At the r²SCAN level, the (010) surface plane of Fe-Ga compound Fe₅Ga₃ (Cmmm, no. 65) shows a surface energy per unit area of 1.7 J/m².

At the DFT-LDA level, the (120) surface of Ni3B (Pnma) (no spin) shows a surface energy per unit area of 3.1 J/m².